DFT (r2SCAN) predicts that the (013) surface plane of Li2CdSnGe (Imma) has a work function of 3.6 eV.
DFT (r2SCAN) predicts that the (001) surface plane of NaNi4O8 (C2/m) has a work function of 5.7 eV.
DFT (r2SCAN) gives the (11-20) surface plane of Ti5Mn2Pd3 (R-3m) a work function of 4.2 eV.
r²SCAN+rVV10 gives the (101) surface of FeBi3 (Pnma) a work function of 4.0 eV.
DFT (r2SCAN) predicts that the (011) surface plane of Sn2Ge (C2/m) has a work function of 4.5 eV.
DFT (PBEsol) gives the (10-2) surface of MoCo (P21/m) a work function of 4.3 eV.
DFT (r2SCAN) predicts that the (011) surface of MoMnC (P21/c) has a work function of 4.1 eV.
DFT (r2SCAN) gives the (130) surface plane of La4Mn3AlSi4B12 (C222) a work function of 3.8 eV.
DFT (r2SCAN) predicts that the (101) surface plane of LuCo (I41/amd) has a work function of 2.9 eV.
DFT (r2SCAN) gives the (10-1) surface plane of MnPd (P21/c) a work function of 4.5 eV.
DFT (r2SCAN) gives the (103) surface plane of Hf2MnCo (P4/mmm) a work function of 4.0 eV.
DFT (r2SCAN) gives the (101) surface plane of Co3Ga4 (P4/mmm) a work function of 4.3 eV.
DFT (r2SCAN) gives the (21-30) surface plane of Ti2Mn3Al (P63/mmc) a work function of 3.8 eV.
r²SCAN+rVV10 predicts that the (11-20) surface plane of TaMnFe3Ge (P63mc) has a work function of 4.1 eV.
r²SCAN+rVV10 gives the (100) surface of RhBi2 (P21/c) a work function of 4.5 eV.
DFT (r2SCAN) gives the (10-11) surface of Sc2Ni3Si (P63/mmc) (no spin) a work function of 3.3 eV.
DFT (PBEsol) gives the (110) surface of TiW2Co (Fm-3m) a work function of 4.7 eV.
DFT (r2SCAN) predicts that the (201) surface of Li2Au5Al (Pbam) has a work function of 4.5 eV.
DFT (r2SCAN) gives the (100) surface plane of Ti3Sn (Pm-3n) a work function of 3.7 eV.
DFT (r2SCAN) gives the (0001) surface plane of U2Ir3Zn (P63/mmc) a work function of 3.2 eV.
DFT (r2SCAN) predicts that the (010) surface plane of HfFe (Cmcm) has a work function of 3.8 eV.
DFT (r2SCAN) predicts that the (201) surface plane of MgPt (P213) has a work function of 4.1 eV.
DFT (r2SCAN) gives the (100) surface plane of LiPd2Al (I4/mmm) a work function of 4.1 eV.
DFT (r2SCAN) gives the (101) surface plane of tetrataenite (FeNi) a work function of 4.9 eV.
DFT (r2SCAN) gives the (10-1) surface plane of Y3FeNi (C2/m) a work function of 2.7 eV.
DFT (r2SCAN) predicts that the (021) surface plane of Zr3Co (Cmcm) has a work function of 3.2 eV.
DFT (r2SCAN) predicts that the (001) surface plane of Mn2Fe5 (P-1) has a work function of 3.7 eV.
r²SCAN+D4 gives the (331) surface of Li2CdGe (Fm-3m) a work function of 3.6 eV.
DFT (r2SCAN) predicts that the (213) surface plane of FeRhAl2 (I4/mmm) has a work function of 4.5 eV.
r²SCAN+rVV10 gives the (111) surface plane of BaSbAs2 (C2/m) a work function of 4.4 eV.
DFT (r2SCAN) gives the (11-20) surface of Zr3O (P63/mcm) a work function of 3.6 eV.
DFT (r2SCAN) predicts that the (021) surface plane of Y6Rh5Cu (Cmmm) has a work function of 3.0 eV.